Computed values

Calculations on Li<sub>Al</sub> in wurtzite aluminium nitride (P6<sub>3</sub>mc, hexagonal) (charge +1, spin 3/2, about C3v symmetry, nucleus: N with 4 Al at 1.88 to 1.90 Å, 2.93 Å from the atom with the most spin, mean of 6 alike) with DD-PBE0 on HSE06 geometries yield a ¹⁴N isotropic hyperfine coupling constant of 0.77 MHz, a dipolar hyperfine coupling T of ¹⁴N (A∥ = A<sub>iso</sub> + 2T) of 0.85 MHz, a ¹⁴N nuclear quadrupole coupling constant of 0.20 MHz and a site spin magnetisation (Voronoi-cell integration) of 0.043 electrons. With PBEsol on HSE06 geometries, we obtain for Os<sub>Ga</sub> in wurtzite gallium mononitride (charge 0, spin 1/2, about Cs symmetry, nucleus: N with 3 Ga at 1.92 to 1.96 Å and 1 Os at 2.05 Å, 2.05 Å from the atom with the most spin, mean of 2 alike) a ¹⁴N isotropic hyperfine coupling constant of 12.0 MHz, a dipolar hyperfine coupling T of ¹⁴N (A∥ = A<sub>iso</sub> + 2T) of 2.65 MHz, a ¹⁴N nuclear quadrupole coupling constant of 0.78 MHz and a site spin magnetisation (Voronoi-cell integration) of 0.059 electrons. Calculations on Pd<sub>Si</sub> in β-trisilicon tetranitride (P6<sub>3</sub>/m, hexagonal) (charge +1, spin 1/2, about Cs symmetry, nucleus: N with 2 Si at 1.72 to 1.74 Å and 1 Pd at 1.96 Å, 1.96 Å from the atom with the most spin, mean of 2 alike) with r2SCAN on HSE06 geometries (remark: in a test radical the isotropic part was over 25% off the all-electron value) yield a ¹⁴N isotropic hyperfine coupling constant of 10.2 MHz and a dipolar hyperfine coupling T of ¹⁴N (A∥ = A<sub>iso</sub> + 2T) of 9.72 MHz. With PBEsol on HSE06 geometries, we obtain for a nearest-neighbor Mg<sub>B</sub>–v<sub>N</sub> pair in hexagonal boron nitride (at the measured lattice, charge +1, spin 1/2, about Cs symmetry, nucleus: N with 2 B at 1.42 Å and 1 Mg at 1.98 Å, with the most spin, mean of 2 alike) a ¹⁴N isotropic hyperfine coupling constant of 32.9 MHz, a dipolar hyperfine coupling T of ¹⁴N (A∥ = A<sub>iso</sub> + 2T) of 18.1 MHz, a ¹⁴N nuclear quadrupole coupling constant of 1.85 MHz and a site spin magnetisation (Voronoi-cell integration) of 0.358 electrons. Calculations on N<sub>i</sub> in wurtzite zinc monoxide (P6<sub>3</sub>mc, hexagonal) (charge 0, spin 1/2, about Cs symmetry, nucleus: N with 1 O at 1.36 Å and 2 Zn at 1.93 to 1.94 Å, part of the defect and with the most spin) with r2SCAN on HSE06 geometries (remark: in a test radical the isotropic part was over 25% off the all-electron value) yield a ¹⁴N isotropic hyperfine coupling constant of 56.3 MHz and a dipolar hyperfine coupling T of ¹⁴N (A∥ = A<sub>iso</sub> + 2T) of 38.3 MHz. With r2SCAN on HSE06 geometries, we obtain for a nearest-neighbor N<sub>C</sub>–S<sub>C</sub> pair in 4H-carborundum (4H polytype, charge 0, spin 1/2, on the hexagonal site of C and the quasi-cubic site of C, about Cs symmetry, nucleus: N with 4 Si at 1.82 to 2.03 Å, part of the defect, 5.2 Å from the atom with the most spin) (remark: probably depends on the cell's size; in a test radical the isotropic part was over 25% off the all-electron value) a ¹⁴N isotropic hyperfine coupling constant of 0.55 MHz and a dipolar hyperfine coupling T of ¹⁴N (A∥ = A<sub>iso</sub> + 2T) of 0.19 MHz. Calculations on a nearest-neighbor Cl<sub>O</sub>–N<sub>O</sub> pair in α-aluminium oxide (charge +1, spin 1/2, about C1 symmetry, nucleus: N with 4 Al at 1.91 to 2.02 Å, part of the defect and with the most spin) with r2SCAN on HSE06 geometries (remark: in a test radical the isotropic part was over 25% off the all-electron value) yield a ¹⁴N isotropic hyperfine coupling constant of 46.5 MHz and a dipolar hyperfine coupling T of ¹⁴N (A∥ = A<sub>iso</sub> + 2T) of 38.7 MHz. With DD-PBE0 on HSE06 geometries, we obtain for a nearest-neighbor N<sub>O</sub>–N<sub>O</sub> pair in rutile tin(IV) oxide (charge -1, spin 1/2, about Cs symmetry, nucleus: N with 3 Sn at 2.01 to 2.02 Å, part of the defect, 3.32 Å from the atom with the most spin) a ¹⁴N isotropic hyperfine coupling constant of 3.19 MHz, a dipolar hyperfine coupling T of ¹⁴N (A∥ = A<sub>iso</sub> + 2T) of 2.59 MHz, a ¹⁴N nuclear quadrupole coupling constant of -3.37 MHz and a site spin magnetisation (Voronoi-cell integration) of 0.047 electrons. Calculations on a nearest-neighbor N<sub>As</sub>–S<sub>As</sub> pair in zinc-blende gallium monoarsenide (F-43m, cubic) (charge 0, spin 1/2, about Cs symmetry, nucleus: N with 4 Ga at 2.04 to 2.08 Å, part of the defect, 2.08 Å from the atom with the most spin) with PBEsol on HSE06 geometries (remark: this charge is never the stable one; probably depends on the cell's size) yield a ¹⁴N isotropic hyperfine coupling constant of 90.9 MHz, a dipolar hyperfine coupling T of ¹⁴N (A∥ = A<sub>iso</sub> + 2T) of 1.40 MHz, a ¹⁴N nuclear quadrupole coupling constant of -0.26 MHz and a site spin magnetisation (Voronoi-cell integration) of 0.073 electrons. With PBEsol on HSE06 geometries, we obtain for a nearest-neighbor N<sub>O</sub>–v<sub>Y</sub> pair in C-type yttrium(III) oxide (charge -3, spin 1/2, on the Y site with 6 O at a mean 2.28 Å, about C1 symmetry, nucleus: N with 3 Y at 2.22 to 2.31 Å, part of the defect and with the most spin) a ¹⁴N isotropic hyperfine coupling constant of 14.8 MHz, a dipolar hyperfine coupling T of ¹⁴N (A∥ = A<sub>iso</sub> + 2T) of 33.8 MHz, a ¹⁴N nuclear quadrupole coupling constant of 6.49 MHz and a site spin magnetisation (Voronoi-cell integration) of 0.857 electrons.